hexagonal Ti2FeN (titanium iron nitride) (space group P63/mmc, hexagonal), lattice fixed to that of Hf2FeN by LDA → net magnetic moment μ 0.27 Bohr magnetons per atom
hexagonal intermetallic FeCo3Ni3 (space group P63/m, hexagonal), (0001)-plane biaxial strain: -3.6% by mTASK → net magnetic moment μ 1.48 Bohr magnetons per atom
VPt2S6 (space group P-3m1), at 4 GPa by rev-vdW-DF2+SOC → net magnetic moment μ 0.13 Bohr magnetons per atom
tetragonal intermetallic Nb2MoCo (space group P4/mmm, tetragonal) by SCAN+rVV10 → net magnetic moment μ 0.35 Bohr magnetons per atom